First-principles data

bare TiN(100), reaction ZnEt2 → C4H9Zn* + H* (by C-H scission, with the H going to the surface's N; ZnEt2 = diethylzinc), 1.16 nm² cell | r2SCAN+rVV10 | H-N distance at the transition state (a bond that the reaction forms) 1.16 Å | C-H distance at the transition state (a bond that the reaction breaks) 1.60 Å | lower bound on the transition state's imaginary frequency 394 cm-1
rutile TiO2 with 1 Ti replaced by Mg and 1 oxygen vacancy in a supercell of 8 formula units, (001) film, +2% biaxial misfit strain, most stable of the configurations tested, P1 phase, ideal rutile frame with a ≤ b, mechanically clamped single domain at 0 K | PBEsol (remark: the same calculation in r2SCAN+rVV10 missed its lab check; functionals disagree on whether it's polar; the cell is polar, so this may be a frozen ferroelectric's response; r2SCAN+rVV10 missed a lab check of how strain shifts anatase's soft mode; undoped rutile TiO2 comes out much too soft) | polarization induced by 1 MV/cm (normal to the film, in the softer sense) 14.87 μC/cm² | energy density stored at 1 MV/cm (normal to the film, in the softer sense) 6.89 J/cm³
one added water molecule (whole or as two hydroxyls) in amorphous In-Zn oxide (In:Zn = 1:5) | HSE06 (remark: a learned potential made the glass; not checked against measurements, and a related check on crystals missed) | standard deviation over sites beside voids of the energy as two hydroxyls less that as the whole molecule 0.13 eV
cyclic surface species cyclo[CH(CH2CH3)CH2CH2CH2CH2] on the mixed aluminum/nickel-terminated NiAl(110) face | optB88-vdW//rev-vdW-DF2 (remark: the same calculation in rev-vdW-DF2 missed its lab check on binding energies) | harmonic free energy of adsorption at 10 Pa (200 °C) 0.55 eV | harmonic free energy of adsorption at 10 Pa (300 °C) 0.79 eV | harmonic free energy of adsorption at 10 Pa (400 °C) 1.04 eV